First-principles data

1. LiMoC2 [R-3m]: r2SCAN meta-GGA computed VBM–CBM gap 0.00 eV
2. LiNbO3-type zinc metagermanate, biaxially strained by +2% in the (10-10) plane, cell otherwise fixed: DFT-LDA computed VBM–CBM gap 1.42 eV
3. TiMnPb2Si2 [C2/m]: optB88-vdW computed VBM–CBM gap 0.00 eV
4. Bi2Mn2O3Se2 [I4/mmm]: DFT (PBE) (remark: not the ground state) computed VBM–CBM gap 0.00 eV
5. LuAlO3 (lutetium orthoaluminate) [No. 167]: r2SCAN meta-GGA computed VBM–CBM gap 6.04 eV
6. InGa5As3Bi3 [No. 156]: r²SCANh computed VBM–CBM gap 0.27 eV
7. ordered AlAs0.5P0.5 [No. 160]: PBE0 computed VBM–CBM gap 2.68 eV
8. ZnMgY4S8 [No. 216], +1.5% axial strain in the [111] direction: mBJ computed VBM–CBM gap 2.25 eV
9. TaYLa2O7 [No. 65], under 7.5 GPa: HSE06@PBE computed VBM–CBM gap 4.66 eV
10. GeSi11 [C2], +2.25% shear strain between [100] and [010]: HSE06@PBE computed VBM–CBM gap 0.99 eV
11. laitakarite (Bi4Se3) [No. 166]: DFT (PBE) computed VBM–CBM gap 0.00 eV
12. hexagonal Ge2Sb2Te5 [P-3m1]: HSE06@PBE (remark: doubtful: the k-points may have missed a band edge, or a crossing of bands) computed VBM–CBM gap 0.46 eV [measured: optical gap = 0.5 eV (hexagonal)]